Computed values

Task: estimate the LAK on r²SCAN geometries result for SiGe (F-43m) with B on 3.12% of the Si sites (7.3×10²⁰ cm⁻³) (ordered alloy, periodic array of neutral dopants, at the undoped r2SCAN lattice, no spin-orbit coupling) (remark: the same calculation in HSE06 missed its lab check).
Answer: theoretical band-gap change ΔE_g for jellium hole doping of the pure host to the same carrier concentration 0.015 eV, optical effective mass m*_opt of the dopant-free host with as many holes and a uniform neutralizing background 0.335 m_e and unscreened plasma energy of the undoped host at the same hole concentration with a jellium background 1.74 eV

Task: estimate the RPBE//rev-vdW-DF2 result for adsorbed HCN on the Mo–Si-terminated t-MoSi2(110) surface (t = tetragonal) (remark: the same calculation in rev-vdW-DF2 missed its lab check on binding energies).
Answer: harmonic-oscillator adsorption free energy at 10 Pa, 200 °C -0.17 eV, harmonic-oscillator adsorption free energy at 10 Pa, 300 °C 0.09 eV and harmonic-oscillator adsorption free energy at 10 Pa, 400 °C 0.36 eV

Task: estimate the PBE0-D3(BJ)//ωB97X-D3(BJ) result for the gas-phase dissociative ionization e⁻ + SiMeBr → SiMe⁺ + Br + 2 e⁻ (remark: not checked against measurements).
Answer: thermodynamic threshold (T = 0 K) 10.94 eV

Task: estimate the scalar-relativistic r²SCAN result for a free pair of neutral germanium and technetium atoms (lowest-lying state found, measured from the free-atom dissociation limit) (remark: not checked against measurements; r2SCAN's free Tc atom has a configuration that isn't the lowest in CCSD(T)).
Answer: interaction energy at a separation of 1.6 Å 7.061 eV, interaction energy at a separation of 1.8 Å -0.051 eV and interaction energy at a separation of 2 Å -2.747 eV

Q: What does ωB97X-D3(BJ) give for gaseous GeHI⁻ (doublet, anion of: iodogermylene)?
A: The harmonic vibrational wavenumber (mode 1 of 3, in increasing order) is 186 cm-1, the harmonic vibrational wavenumber (mode 2 of 3, in increasing order) is 620 cm-1 and the harmonic vibrational wavenumber (mode 3 of 3, in increasing order) is 1825 cm-1.

Task: estimate the HSE06-D3(BJ)//r²SCAN+rVV10 result for the reaction O-H* + MoCl5 → O-MoCl4* + HCl at a full inhibitor layer of hexafluoroacetylacetone (enol) (bound by Hhfac + OH* → C5HO2F6* + H2O; 2.7 per nm²), less one molecule per cell, on OH-terminated amorphous Al2O3 (7.2 OH nm⁻²) (lateral cell area: 1.11 nm²) (remark: not checked against measurements; one patch of a glass that a learned potential made; the slab has a lower form).
Answer: transition-state level, with the zero of energy at the separated reactants -0.24 eV, activation barrier relative to the adsorbed state 0.60 eV, transition-state energy difference between the inhibited and uninhibited surfaces (inhibited − uninhibited, each at its best site) 1.20 eV, energy of the adsorbed products relative to the separated reactants -0.27 eV and overall reaction energy, separated reactants to separated products -0.73 eV

Q: What does rev-vdW-DF2 give for CHOH(ads) → CH(ads) + OH(ads) on mixed-terminated (Co/Si) CoSi(100) (remark: this method missed its lab check)?
A: The barrier height from the adsorbed reactant to the transition state is 0.78 eV.

Task: estimate the rev-vdW-DF2 result for CH3CNCH3 on the Ru/Si-terminated CsCl-type RuSi(110) surface.
Answer: minimum bond length from adsorbed-species carbon to surface ruthenium 2.08 Å, minimum bond length from adsorbed-species nitrogen to surface ruthenium 2.13 Å, d(C–C) in the adsorbate 1.50 Å and d_max(C-N) within the adsorbate 1.46 Å

Q: What does transition-state theory on HSE06-D3(BJ)//r²SCAN+rVV10 give for the reaction N-H* + MoCl5 → N-MoCl4* + HCl at a full inhibitor layer of acetic acid (bound by AcOH + NH2* → C2H3O2* + NH3; 4.3 per nm²), less one molecule per cell, on a-Si3N4 with 4.3 NH2/nm² and 4.3 NH/nm² (1.16 nm² slab cell, gas phase at 10 Pa) (remark: not checked against measurements; its edge-sharing tetrahedra may be unusually reactive; one patch of a glass that a learned potential made; the by-product is still bonded; the slab has a lower form; with estimated vibrations)?
A: The −k_B d ln k_des/d(1/T) of the gaseous product at 400 °C is 0.55 eV and the log10 k_des (k_des in s⁻¹) for the gaseous product at 400 °C is 11.9.

Q: What does a collision-limit estimate on ωB97M(2)//PBE0-D3(BJ) give for the gas-phase reaction Pb(NH2)4 → Pb(NH2)3 + NH2 (remark: not checked against measurements)?
A: The log10 of an upper bound on the high-pressure rate constant in s⁻¹ at 200 °C is -5.1, the log10 of an upper bound on the high-pressure rate constant in s⁻¹ at 300 °C is -1.0 and the log10 of an upper bound on the high-pressure rate constant in s⁻¹ at 400 °C is 1.8.

Task: estimate the PBE0-D3(BJ)/SMD//B3LYP-D4 with no outer waters result for the aqueous conversion of [Ba(C2H4O7P2)(H2O)6]²⁻ (distorted capped square antiprismatic, singlet, ligand bound by 3 phosphoryl O, protonated at alcohol O) to [Ba(C2H5O7P2)(OH)(H2O)6]²⁻ (tricapped trigonal prismatic, singlet, ligand bound by 2 phosphoryl O, protonated at alcohol O and phosphoryl O) (balanced by liquid water; ligand, in any protonation state: 1-hydroxyethane-1,1-diphosphonate) (remark: not checked against measurements).
Answer: standard Gibbs energy change (ΔG°, 25 °C) 18.8 kJ mol⁻¹

Task: estimate the DD-r²SCAN result for C on Si's site in 3C-SiC in F-43m (in its lowest form at each charge) (remark: not checked against measurements).
Answer: defect relaxation volume for q = 0 -9.7 Å³, dE_f/dε for biaxial strain in the (001) plane, tension positive, q = 0 192 meV/% and strain coefficient of the formation energy for uniaxial stress along [110], tension positive, charge state q = 0 102 meV/%

Task: estimate the RPBE on rescaled rev-vdW-DF2 geometries result for atomic oxygen incorporated interstitially just below the Al-terminated (110) facet of Al3Ti (O coverage 10.0 atoms/nm² (7 per cell), most weakly bound atom at its most stable subsurface site within 2.15 Å of the surface, the rest staying adsorbed) (remark: the same calculation in rev-vdW-DF2 missed its lab check on pure metals; the layer reconstructs the surface, and other reconstructions may be lower; metastable, as a structure with another adatom moved lies lower; reference state: metastable, as a structure with one of the layer's atoms under the surface lies lower).
Answer: energy difference ΔE with respect to O at the surface adsorption site 0.30 eV

Task: estimate the r²SCAN ΔSCF on r²SCAN+rVV10 geometries result for a surface Hf atom (bonded to 6 O, and to C of the adsorbate; 0.8 Å below the adsorbate-free surface's top heavy atom) beside reacted AlMe3 (split into C2H6Al (on Hf and O) and CH3 (on Hf)) on bare monoclinic HfO2(001) (coverage 0.95 per nm²) (remark: its lab check passed, but had no case like this; the surface is metastable, as it has a lower form; its calibration, in a metal, may not carry over; other products may be lower; less sure for a transition metal in a compound).
Answer: Hf 4f7/2 binding energy (referenced to the vacuum level of the adsorbate-free surface, calibrated to one measured line) 22.18 eV

Task: estimate the r2SCAN result for Ga_Hf near the a-HfO2/a-InGaZn4O7 interface (6.1 Å into the amorphous HfO2 from interface 1, at a site bonded to 7 O, Fermi level at the VBM of amorphous InGaZn4O7, against α-Ga and hcp Hf) (remark: one site in one model; not checked against measurements).
Answer: E_form(q = 0) 7.23 eV and E_form(q = -1) 7.65 eV

Q: What does optB88-vdW//rev-vdW-DF2 give for the reaction Rh(acac)(CO)2* → Rh(acac)(CO)* + CO* on Rh(111) precovered with 5.1 H per nm² (1.57 nm² cell, acac: acetylacetonate) (remark: the same calculation in rev-vdW-DF2 missed its lab check on clean surfaces' barriers)?
A: The barrier height from the adsorbed reactant to the transition state is 0.29 eV, the transition-state energy relative to the gas-phase reactant is -2.92 eV and the difference in gas-referenced transition-state energy between the covered and clean surfaces (covered − clean) is 0.10 eV.